When monoclinic Cs2AuCdO [No. 11] is calculated with HSEsol, the theoretical band-gap energy is 0.0 eV.

When the (010) surface plane of monoclinic ScCr2Te4 [No. 12] (9.9 Å film) is calculated with HSE12s, the theoretical band-gap energy is 0.0 eV.

When an atomically thin sheet of ordered Mg0.5Zn0.5Sn3O4 is calculated with HSEsol, the theoretical band-gap energy is 1.6 eV.

We ran HSEsol on monoclinic germanium disulfide (GeS2) [No. 14] and found that its theoretical band-gap energy is 3.3 eV. When GeS2 (amorphous) is measured, the optical gap is 3.2 eV (298 K, approximate).

When trigonal BaTaRhO6 [No. 149] is calculated with r2SCAN meta-GGA, the theoretical band-gap energy is 0.0 eV.

When monoclinic MnPtSe2S2 [No. 10] is calculated with r²SCAN+rVV10 (remark: not the ground state), the theoretical band-gap energy is 0.0 eV.

When the (100) surface of Ca2MgSe3 [Immm] (8.1 Å film) is calculated with HISS, the theoretical band-gap energy is 2.6 eV.

When orthorhombic Zr3VMo2Ge4 [No. 38] is calculated with r2SCAN meta-GGA, the theoretical band-gap energy is 0.0 eV.

We ran HSE06 hybrid DFT on orthorhombic ordered Ba0.5Sr0.5PbO2 [No. 65] and found that its theoretical band-gap energy is 1.0 eV.

When a slab model of the (11-20) surface of TaNi2P2 (about 15 Å thick (on the ordered crystal's own axes)) is calculated with HSE06 hybrid DFT, the theoretical band-gap energy is 0.0 eV.

We ran r²SCAN+SOC on Sc3IrRh2Sn3 [P-62m] and found that its theoretical band-gap energy is 0.0 eV.

When the (010) surface plane of orthorhombic ordered Hf0.5Zr0.5Ge [No. 26] (16.0 Å film) is calculated with HSE06 hybrid DFT, the theoretical band-gap energy is 0.0 eV.

When triclinic ordered Cd0.375Hg0.625O [No. 1] is calculated with HSE06+D3(BJ), the theoretical band-gap energy is 1.6 eV.

We ran HSE06 hybrid DFT on Sc4TiO4Se4 [C2/m] and found that its theoretical band-gap energy is 0.6 eV.

When Ti3Ni4Ge2Si2 [Immm] is calculated with DFT (PBEsol), the theoretical band-gap energy is 0.0 eV.

We ran rev-vdW-DF2 on the (100) surface plane of tetragonal SrRhGa3 [No. 107] (8.7 Å film) and found that its theoretical band-gap energy is 0.0 eV.